TASK run on rutile tantalum dioxide finished: mean density of states in a window of roughly ±0.2 eV centred on E_F = 0.335 states/eV per atom
DFT-HSE06 run on In2NP in R3m, under an applied pressure of 8 GPa finished: mean density of states in a window of roughly ±0.2 eV centred on E_F = 0.059 states/eV per atom
PBEsol+SOC run on InPd4 in Imma finished: mean density of states in a window of roughly ±0.2 eV centred on E_F = 0.760 states/eV per atom
DFT-r2SCAN run on Ni3Te4 in C2/m, at the lattice parameters of Sn3Te4 (remark: doubtful) finished: mean density of states in a window of roughly ±0.2 eV centred on E_F = 0.754 states/eV per atom
rSCAN run on Ta5Cr2 in R-3m finished: mean density of states in a window of roughly ±0.2 eV centred on E_F = 1.016 states/eV per atom
SCAN run on Mo2Ta4C3 in P3m1 finished: mean density of states in a window of roughly ±0.2 eV centred on E_F = 0.341 states/eV per atom
AM05 run on GaB2 in P6/mmm finished: mean density of states in a window of roughly ±0.2 eV centred on E_F = 0.156 states/eV per atom, mean Fermi speed = 15.82 10⁵ m/s
MS1 run on gold in Fm-3m, uniaxially strained by -2.4% along [110] finished: mean density of states in a window of roughly ±0.2 eV centred on E_F = 0.279 states/eV per atom, mean Fermi speed = 13.66 10⁵ m/s
PBEsol+SOC run on UAsSe in P4/nmm finished: mean density of states in a window of roughly ±0.2 eV centred on E_F = 1.480 states/eV per atom, maximum local spin moment = 1.645 μ_B, maximum absolute site-resolved orbital moment m_orb = 2.182 μ_B [experiment: ordered moment 1.36 μB (for U, neutron diffraction)]
r2SCAN+rVV10 run on PdMoTiHf in P4mm finished: mean density of states in a window of roughly ±0.2 eV centred on E_F = 0.624 states/eV per atom, mean Fermi speed = 3.984 10⁵ m/s
r2SCAN+SOC run on BaZnSb2 in P4/nmm, +1.6% biaxial strain in the (001) plane (remark: doubtful) finished: mean density of states in a window of roughly ±0.2 eV centred on E_F = 0.146 states/eV per atom
DFT-PBEsol run on SnTa8 in I4/mmm finished: mean density of states in a window of roughly ±0.2 eV centred on E_F = 1.025 states/eV per atom
PBEsol+SOC run on InMnF6 in R-3m finished: mean density of states in a window of roughly ±0.2 eV centred on E_F = 0.163 states/eV per atom, maximum local spin moment = 2.499 μ_B, maximum absolute site-resolved orbital moment m_orb = 0.022 μ_B
DFT-r2SCAN run on MnPt5 in Cmmm finished: mean density of states in a window of roughly ±0.2 eV centred on E_F = 0.803 states/eV per atom, spin polarization near E_F = 19.77 %, maximum local spin moment = 3.929 μ_B
r2SCAN+D3(BJ) run on Ga6AuCa in P4/mmm finished: mean density of states in a window of roughly ±0.2 eV centred on E_F = 0.274 states/eV per atom
mBEEF run on A15 IrCr3, +1.5% equibiaxial strain in (001) finished: mean density of states in a window of roughly ±0.2 eV centred on E_F = 1.409 states/eV per atom, strain energy E_s = 8.526 meV atom⁻¹, average in-plane stress (tensile positive) = 7.542 GPa
WC run on VNi2Si in P21/m, at 20 GPa finished: mean density of states in a window of roughly ±0.2 eV centred on E_F = 0.652 states/eV per atom
BLYP run on FeRuBi2O6 in Cm finished: mean density of states in a window of roughly ±0.2 eV centred on E_F = 0.536 states/eV per atom, spin polarization near E_F = -63.86 %, maximum local spin moment = 3.529 μ_B
r2SCAN+rVV10 run on PtMo2Se2Te4 in P-6m2 finished: mean density of states in a window of roughly ±0.2 eV centred on E_F = 0.357 states/eV per atom
HSE12 run on Co2Sn3Pb in Fmm2 finished: mean density of states in a window of roughly ±0.2 eV centred on E_F = 0.297 states/eV per atom
mBEEF run on Pt5Ru3 in Cmmm finished: mean density of states in a window of roughly ±0.2 eV centred on E_F = 1.285 states/eV per atom
MS-B86bl run on BaSbAs2 in C2/m, +6.75% [010]/[100] shear strain finished: mean density of states in a window of roughly ±0.2 eV centred on E_F = 0.061 states/eV per atom
vdW-DF run on Ag3Ca4Ge in R-3m, uniaxially strained by +1.6% along [11-20] finished: mean density of states in a window of roughly ±0.2 eV centred on E_F = 0.438 states/eV per atom
HSEsol run on CoNiP in P4/nmm, +3% biaxial strain in the (100) plane (remark: doubtful: the average over energy may be far from the value at the Fermi level itself, and can even change the other way) finished: mean density of states in a window of roughly ±0.2 eV centred on E_F = 0.086 states/eV per atom
DFT-PBEsol run on RhIr3La2Ge4 in P-4m2, under an applied pressure of 20 GPa (remark: doubtful: the k-mesh, or the interpolation on it, may be too coarse) finished: mean density of states in a window of roughly ±0.2 eV centred on E_F = 0.538 states/eV per atom
DFT-r2SCAN run on Pt6FeCr in P4/mmm finished: mean density of states in a window of roughly ±0.2 eV centred on E_F = 0.988 states/eV per atom, spin polarization near E_F = 36.01 %, maximum local spin moment = 3.549 μ_B
DFT-HSE06 run on ordered Sn0.5Ge1.5Pb3 in I-4m2 finished: mean density of states in a window of roughly ±0.2 eV centred on E_F = 0.171 states/eV per atom
DFT-PBEsol run on AlCo3Mo2 in P4/mmm finished: mean density of states in a window of roughly ±0.2 eV centred on E_F = 0.533 states/eV per atom, relative total energy (Cmmm phase taken as zero) = -82.97 meV atom⁻¹
MS-B86bl run on Au3Co3Fe in R3m finished: mean density of states in a window of roughly ±0.2 eV centred on E_F = 0.713 states/eV per atom, spin polarization near E_F = -61.78 %, maximum local spin moment = 2.944 μ_B
r2SCAN+D3(BJ) run on MgAu4Ca5 in P4/mmm, uniaxially strained by -1.2% along [001] finished: mean density of states in a window of roughly ±0.2 eV centred on E_F = 0.645 states/eV per atom
TPSS run on PbSiCSn in Pmm2 (remark: doubtful) finished: mean density of states in a window of roughly ±0.2 eV centred on E_F = 0.337 states/eV per atom
PBEsol+U run on MnBi2O6 in P-31m, on the lattice of MgBi2O6 finished: mean density of states in a window of roughly ±0.2 eV centred on E_F = 0.377 states/eV per atom, spin polarization near E_F = -11.12 %, maximum local spin moment = 3.437 μ_B